Simulation summary

Calculations on the aqueous equilibrium [Co(H2O)6]³⁺ + C3H3N2⁻ ⇌ [Co(C3H4N2)(OH)(H2O)4]²⁺ + H2O (ligand, in any protonation state: imidazole) with r2SCAN-D4/SMD//B3LYP-D4 with 12 explicit outer waters (remark: the same calculation in ωB97M-V/SMD missed its lab check; the method's mean absolute error on like measurements is 2.9 log units) yield a log K for binding at 25 °C of 23.0.
Calculations on an Al-for-La substitution complexed with an Y-for-La substitution in A-type lanthanum oxide (charge 0, C1 but nearly Cs symmetry, local vibrational mode: the 3rd highest of 4) with RPBE at r2SCAN's lattice (remark: its lab check passed, but had no case like this) yield a wave number within the harmonic approximation of 637 cm⁻¹.
Calculations on the reactant-side complex in the gas-phase protolytic ligand exchange ScBr3 + (CH3)3CNH2 → Sc((CH3)3CNH)Br2 + HBr (singlet) with ωB97M-V//ωB97X-D3(BJ) (remark: not checked against measurements) yield a relative enthalpy ΔH at 298 K (isolated reactants taken as zero) of -176.0 kJ/mol.
With LAK on r2SCAN geometries, we obtain for an H atom (neighbours Ga at 1.54 Å (which has 3 O); nearest O at 2.24 and 2.62 Å) at an O vacancy with one H 3.0 Å away (charge 0; as H on metal; the missing O was bonded to 2 Ga and 1 Zn; the metals nearest to the vacant site are Zn at 2.1 Å, In at 2.1 Å, In at 2.5 Å, Ga at 3.2 Å and Ga at 3.6 Å) in a-InGaZnO (In:Ga:Zn = 2:3:1) (remark: a learned potential made the glass; this form is never the stable one in HSE06) a s-projected atomic spin population (PAW sphere) of 0.002 electrons.
With DD-PBE0 on HSE06 geometries, we obtain for an O-for-As substitution complexed with a Si-for-As substitution in zinc-blende gallium arsenide (charge -1, spin 1/2, about C1 symmetry, nucleus: As with 4 Ga at 2.44 to 2.46 Å, 2.46 Å from the atom with the most spin) (remark: this charge is never the stable one; the isotropic part lacks core polarization) a Fermi contact hyperfine constant of ⁷⁵As of 82.5 MHz and a ⁷⁵As anisotropic hyperfine constant b (A∥ = a + 2b) of 14.6 MHz.
With HSE06-D3(BJ)//r2SCAN+rVV10 with a ωB97M-V cluster correction, we obtain for the etch step (*Si)2(*SiH)Si(NH2) + H2O(g) + H2O(g) → (*Si)2Si(NH2)(OH) + *SiH2 + H2O(g) (H2O breaking the Si-Si dimer bond, with a second H2O as the proton's relay) on Si(100)-(2×1), with one NH2 and one H on each dimer, and every NH2 on the same side of the row (1.18 nm² cell) (remark: not checked against measurements) a combined adsorption energy E_ads of both molecules in the pre-reaction complex (negative if favourable) of -1.06 eV, an energy of the separated products relative to the separated reactants of -1.11 eV, a ΔE (separated reactants → adsorbed products) of -1.55 eV and an E_des of the gaseous product of 0.44 eV.
With DFT-r2SCAN, we obtain for a Zn atom (bonded to 4 O; 3.32 Å from the defect) at interstitial H (charge -1; as H on metal; nearest metals Zn at 1.8 Å, In at 1.8 Å, In at 2.7 Å, Zn at 3.3 Å and Zn at 3.3 Å) in a-InGaZnO (In:Ga:Zn = 3:2:1) (remark: such values missed their lab check; a learned potential made the glass; usually not the lowest form at this charge) a ⁶⁷Zn NQCC (C_Q) of 8.9 MHz and an electric-field-gradient (EFG) asymmetry η of 0.68.
With DFT-r2SCAN, we obtain for GaAs (F-43m) with Mn on 3.12% of the Ga sites (6.9×10²⁰ cm⁻³) (periodic array of neutral dopants, at the undoped r2SCAN lattice, site symmetry -43m, no spin-orbit coupling) (remark: not checked against measurements; one dopant per cell can't show mixed charge states) a no. of itinerant holes per dopant atom of 1.